Simulation summary

| Formula | Symmetry | Case | Method | Remark | Result | observed |
|---|---|---|---|---|---|---|
| tetragonal W2IrCo | #139 | - | vdW-DF-cx | - | density of electronic states g(E) within roughly 0.2 eV on either side of the Fermi level 0.491 states/eV per atom; ⟨vF⟩ 6.408 10⁵ m/s | - |
| VTaNb | I4mm | - | HSE | - | density of electronic states g(E) within roughly 0.2 eV on either side of the Fermi level 1.240 states/eV per atom; ⟨vF⟩ 4.563 10⁵ m/s; C11 292.6 GPa; C12 131.1 GPa; C13 156.1 GPa; C33 268.7 GPa | - |
| PdNi8 | I4/mmm | - | HSE | doubtful: the cell isn't fully relaxed | density of electronic states g(E) within roughly 0.2 eV on either side of the Fermi level 0.359 states/eV per atom; near-EF spin polarization -47.34 %; max. atomic spin moment ms 1.054 Bohr magnetons | - |
| hexagonal YPd2Al3 | #191 | +1.5% (10-10) biaxial strain | HISS | - | density of electronic states g(E) within roughly 0.2 eV on either side of the Fermi level 0.346 states/eV per atom; strain energy per atom 5.897 meV per atom; average in-plane stress (σxx + σyy)/2 (tensile > 0) 3.587 GPa | - |
| rhombohedral Pt3Ag5 | #166 | - | LDA | doubtful | density of electronic states g(E) within roughly 0.2 eV on either side of the Fermi level 0.393 states/eV per atom | - |
| MgSc3Co2 | P4/mmm | - | r²SCAN | doubtful | density of electronic states g(E) within roughly 0.2 eV on either side of the Fermi level 0.380 states/eV per atom; near-EF spin polarization 75.39 % | - |
| orthorhombic V5Ni | #65 | at p = 1.5 GPa | GGA-PBEsol | - | density of electronic states g(E) within roughly 0.2 eV on either side of the Fermi level 1.201 states/eV per atom | - |
| Heusler Co2MnGa | Fm-3m | -2% biaxial strain in the (111) plane | HSE | - | density of electronic states g(E) within roughly 0.2 eV on either side of the Fermi level 0.333 states/eV per atom; near-EF spin polarization -26.14 %; max. atomic spin moment ms 3.931 Bohr magnetons | unstrained Co2MnGa (L21, Fm-3m): ordered moment 3 μB (for Mn) |
| orthorhombic AgCu5 | #47 | - | r²SCAN | - | density of electronic states g(E) within roughly 0.2 eV on either side of the Fermi level 0.278 states/eV per atom | - |
| YAu2Cd | Fm-3m | - | r²SCAN | - | density of electronic states g(E) within roughly 0.2 eV on either side of the Fermi level 0.501 states/eV per atom; ⟨vF⟩ 7.721 10⁵ m/s | - |
| hexagonal BaAgCu | #187 | - | LDA | - | density of electronic states g(E) within roughly 0.2 eV on either side of the Fermi level 0.455 states/eV per atom; ⟨vF⟩ 5.166 10⁵ m/s | - |
| tetragonal TaAgPtPd | #119 | cell parameters taken from TaRhPtPd | LDA | - | density of electronic states g(E) within roughly 0.2 eV on either side of the Fermi level 0.878 states/eV per atom; ⟨vF⟩ 2.491 10⁵ m/s | - |
| rhombohedral La3FeBi | #160 | +2% (0001) biaxial strain | HSE | - | density of electronic states g(E) within roughly 0.2 eV on either side of the Fermi level 0.681 states/eV per atom; strain energy per atom 7.891 meV per atom; average in-plane stress (σxx + σyy)/2 (tensile > 0) 2.032 GPa | - |
| tetragonal Cd2YSnN | #123 | - | LDA | - | density of electronic states g(E) within roughly 0.2 eV on either side of the Fermi level 0.259 states/eV per atom | - |
| cubic ZrCoPtZn | #216 | - | LDA | - | density of electronic states g(E) within roughly 0.2 eV on either side of the Fermi level 0.669 states/eV per atom; ⟨vF⟩ 3.504 10⁵ m/s; near-EF spin polarization -3.98 %; max. atomic spin moment ms 0.717 Bohr magnetons | - |
| HfCuSn | P-6m2 | - | GGA-PBEsol | - | density of electronic states g(E) within roughly 0.2 eV on either side of the Fermi level 0.385 states/eV per atom; Hill shear modulus 65.12 GPa; Young's modulus (Voigt–Reuss–Hill average) 166.5 GPa; C11 217.9 GPa; C12 101.4 GPa; C13 79.86 GPa | - |
| HfNb2C2 | Immm | - | MS1 | - | density of electronic states g(E) within roughly 0.2 eV on either side of the Fermi level 0.288 states/eV per atom | - |
| V3Ru | Cmcm | on the lattice of Ti3Ru | HSE | - | density of electronic states g(E) within roughly 0.2 eV on either side of the Fermi level 0.505 states/eV per atom | - |
| tetragonal LaC2 | #139 | - | HSE | - | density of electronic states g(E) within roughly 0.2 eV on either side of the Fermi level 0.270 states/eV per atom; ⟨vF⟩ 9.044 10⁵ m/s | - |
| tetragonal HfNb2N | #129 | - | r2SCAN+SOC | - | density of electronic states g(E) within roughly 0.2 eV on either side of the Fermi level 0.741 states/eV per atom | - |
| SrPdMg | P-6m2 | - | GGA-PBEsol | - | density of electronic states g(E) within roughly 0.2 eV on either side of the Fermi level 0.426 states/eV per atom; ⟨vF⟩ 6.410 10⁵ m/s; Hill shear modulus 13.08 GPa; Young's modulus (Voigt–Reuss–Hill average) 35.44 GPa; C11 67.41 GPa; C12 52.11 GPa | - |
| trigonal TaCrSiC3 | #156 | - | TM | - | density of electronic states g(E) within roughly 0.2 eV on either side of the Fermi level 0.321 states/eV per atom; near-EF spin polarization 46.43 %; max. atomic spin moment ms 1.614 Bohr magnetons | - |
| tetragonal HfTiZnGa | #119 | - | MS1 | - | density of electronic states g(E) within roughly 0.2 eV on either side of the Fermi level 0.734 states/eV per atom; ⟨vF⟩ 3.557 10⁵ m/s | - |
| delafossite PtCoO2 | - | - | vdW-DF3-opt2 | - | density of electronic states g(E) within roughly 0.2 eV on either side of the Fermi level 0.148 states/eV per atom | - |
| rhombohedral Mg2Zn3Al | #166 | - | r2SCAN+D3(BJ) | - | density of electronic states g(E) within roughly 0.2 eV on either side of the Fermi level 0.301 states/eV per atom | - |
| Mg6CuAg | I4/mmm | - | MN12-L | - | density of electronic states g(E) within roughly 0.2 eV on either side of the Fermi level 0.327 states/eV per atom | - |
| cubic PdInSn | #216 | - | GGA-PBEsol | - | density of electronic states g(E) within roughly 0.2 eV on either side of the Fermi level 0.351 states/eV per atom; ⟨vF⟩ 10.44 10⁵ m/s; Hill shear modulus 28.88 GPa; Young's modulus (Voigt–Reuss–Hill average) 78.28 GPa; C11 126.4 GPa; C12 72.25 GPa | - |
| L12 NiPt3 | - | - | WC | - | density of electronic states g(E) within roughly 0.2 eV on either side of the Fermi level 1.622 states/eV per atom; ⟨vF⟩ 3.080 10⁵ m/s; near-EF spin polarization -40.24 %; max. atomic spin moment ms 0.657 Bohr magnetons | - |
| tetragonal Sc2FePd | #123 | - | WC | - | density of electronic states g(E) within roughly 0.2 eV on either side of the Fermi level 0.340 states/eV per atom; ⟨vF⟩ 4.621 10⁵ m/s | - |
| Ba2Pd2SiGe5 | Amm2 | +2.4% shear strain between [010] and [100] | HSE | - | density of electronic states g(E) within roughly 0.2 eV on either side of the Fermi level 0.307 states/eV per atom; strain energy per atom 0.684 meV per atom; τ_shear 0.538 GPa | - |
| tetragonal Mg3TiIr4 | #123 | - | r²SCAN | - | density of electronic states g(E) within roughly 0.2 eV on either side of the Fermi level 0.362 states/eV per atom | - |
| cubic ScNiCuAl | #216 | - | GGA-PBEsol | - | density of electronic states g(E) within roughly 0.2 eV on either side of the Fermi level 0.587 states/eV per atom; ⟨vF⟩ 4.647 10⁵ m/s; Hill shear modulus 53.87 GPa; Young's modulus (Voigt–Reuss–Hill average) 142.2 GPa; C11 183.9 GPa; C12 105.0 GPa | - |